1. Fe8S4Te3Se (space group I4mm): r²SCAN+D3(BJ) formation energy per atom -0.12 eV/atom
2. 1T-TaS2 (space group P-3m1, trigonal), Pb at the Ta position (Pb_Ta), with 25% lead: r²SCAN+SOC density of electronic states g(E) within roughly 0.4 eV on either side of the Fermi level 0.294 states/eV per atom
3. MgZr5In6 (space group P-1, triclinic), neutral native In interstitial (In_i), 24-atom supercell, referenced to the pure elements: r²SCAN ΔEf 2.23 eV
4. Rb5H3Cl2 (space group C2/m, monoclinic), (100) surface plane, 12.5 Å thick film: HSE06 slab thickness between the outermost nuclei 10.88 angstrom, minimum interatomic distance 2.585 angstrom
5. paraelectric SbSI, Hg at the Sb position (Hg_Sb), 1 in every 8 substituted: HSE06+D3(BJ) (remark: doubtful: the run may have ended in a false, metastable or unconverged electronic or spin state) ΔE_sub 2.02 eV
6. RuNiGaAl (space group Pmmm, orthorhombic), Si at the Al position (Si_Al), 1 in every 8 substituted: PBEsol density of electronic states g(E) within roughly 0.4 eV on either side of the Fermi level 0.360 states/eV per atom
7. MgScPtCu (space group F-43m, cubic), Ga at the Pt position (Ga_Pt), 1 in every 8 substituted: r²SCAN+rVV10 (remark: doubtful) ΔE_sub 1.08 eV
8. TaRuRhGa (space group I-4m2, tetragonal), (100) surface plane, 8.2 Å thick film: PBEsol density of electronic states g(E) within roughly 0.2 eV on either side of the Fermi level 0.736 states/eV per atom